First-principles data

At the DFT-PBEsol level, Mg1 Ni1 O2 in Pmmm shows a hole conductivity effective mass (directional harmonic mean) of 1.035 m_e, an isotropic shear modulus μ (Hill approximation) of 108.7 GPa, a modulus of elasticity (Hill average) of 273.7 GPa, a largest local magnetic moment (spin contribution) of 1.287 μ_B, a Poisson's ratio (Hill) of 0.259 and a longitudinal wave velocity of the polycrystalline aggregate of 7.921 km s⁻¹. At the r2SCAN+D3(BJ)-ATM level, C6H14N2 in P21/c shows a hole conductivity effective mass (directional harmonic mean) of 2.269 m_e. At the optB88-vdW level, WMo3S6Se2 in Imm2 shows a hole conductivity effective mass (directional harmonic mean) of 0.793 m_e. At the rev-vdW-DF2 level, As1 F4 in P1 (remark: doubtful) shows a hole conductivity effective mass (directional harmonic mean) of 4.355 m_e. According to GLLB-SC, Br4 C4 S3 in P-1 (at 1 GPa) (remark: doubtful) has a hole conductivity effective mass (directional harmonic mean) of 3.057 m_e. At the DFT-PBEsol level, Be1 Cd7 Se1 Te7 in R3m shows a hole conductivity effective mass (directional harmonic mean) of 0.181 m_e. According to rVV10, In1 S2 Sb1 in R3m (+1.5% biaxial strain in the (0001) plane, other dimensions held) has a hole conductivity effective mass (directional harmonic mean) of 0.325 m_e, a strain energy of 3.214 meV per atom and an average in-plane stress (σxx + σyy)/2 (tensile > 0) of 1.263 GPa. According to mBJ, Zn5SeTe4 in Cm (+3% uniaxial strain along [001], other dimensions held) has a hole conductivity effective mass (directional harmonic mean) of 0.343 m_e. At the DFT (LDA) level, C1 I1 N1 in R3m shows a hole conductivity effective mass (directional harmonic mean) of 1.705 m_e. At the PBEsol+D3(BJ) level, Cs2SCl2Br4 in I4/mmm (remark: doubtful) shows a hole conductivity effective mass (directional harmonic mean) of 1.198 m_e. According to DFT-r2SCAN, Ag1 Ba1 La1 S3 in Cmcm has a hole conductivity effective mass (directional harmonic mean) of 0.669 m_e. According to DFT-PBEsol, Au5 S4 Y1 in P-1 has a hole conductivity effective mass (directional harmonic mean) of 0.712 m_e. According to DFT-r2SCAN, Ag2 Ca1 O4 Sr1 in C2/m has a hole conductivity effective mass (directional harmonic mean) of 0.817 m_e and an energy relative to the P-1 ordering of 17.65 meV per atom. According to DFT-HSE06, carbon dioxide in P6222 (remark: doubtful) has a hole conductivity effective mass (directional harmonic mean) of 1.819 m_e. At the DFT-HSE06 level, Au1 Cd1 F5 in P-1 (on the lattice of CaAuF5) (remark: doubtful) shows a hole conductivity effective mass (directional harmonic mean) of 1.814 m_e. According to DFT-r2SCAN, Ca3 Ge1 O5 in I4/mcm (remark: doubtful) has a hole conductivity effective mass (directional harmonic mean) of 1.519 m_e. At the vdW-DF-cx level, Ag1 Lu1 Te2 in R-3m shows a hole conductivity effective mass (directional harmonic mean) of 0.220 m_e. At the DFT-PBEsol level, zinc aluminate spinel in Fd-3m (+2.4% biaxial strain in the (111) plane) shows a hole conductivity effective mass (directional harmonic mean) of 0.844 m_e, a strain energy of 13.81 meV per atom and an average in-plane stress (σxx + σyy)/2 (tensile > 0) of 9.595 GPa. According to DFT-r2SCAN, Ba2TlPCl2 in P-6m2 (+3% biaxial strain in the (0001) plane) (remark: doubtful) has a hole conductivity effective mass (directional harmonic mean) of 2.753 m_e. At the vdW-DF3-opt1 level, Ga1 K1 Se2 in I-42d shows a hole conductivity effective mass (directional harmonic mean) of 0.497 m_e. At the DFT (LDA) level, RuC4O4 in Ibam shows a hole conductivity effective mass (directional harmonic mean) of 2.375 m_e. According to PBEsol+D3(BJ), Li5NCl2 in Immm (remark: doubtful) has a hole conductivity effective mass (directional harmonic mean) of 3.123 m_e. At the DFT-PBEsol level, C4 Cu2 K1 Rb1 in P-4m2 (at 4 GPa) shows a hole conductivity effective mass (directional harmonic mean) of 3.042 m_e. According to DFT-HSE06, CsSrBi in P4/nmm (at 2 GPa) (remark: doubtful) has a hole conductivity effective mass (directional harmonic mean) of 0.897 m_e.